Compound & Space group & Case & Method & Result \\
\hline
monoclinic HfO2 & P21/c & Nb on Hf's site next to Sc on Hf's site, charge -1, spin 1/2, about C1 symmetry, nucleus: Hf with 7 O at 2.02 to 2.26 Å, 3.39 Å from the atom with the most spin & HSE06 & atomic spin population (Voronoi partitioning) 0.007 electrons; l = 0 projected spin population in the atom's PAW sphere 0.001 electrons; d-orbital spin population in the atom's PAW sphere 0.006 electrons \\
4H-SiC & P63mc & C_Si–F_C center, 4H polytype, charge 0, spin 1/2, on the hexagonal site of Si and the quasi-cubic site of C, about Cs symmetry, nucleus: F with 1 Si at 1.62 Å, part of the defect, 2.4 Å from the atom with the most spin & PBEsol on HSE06 geometries & atomic spin population (Voronoi partitioning) 0.014 electrons \\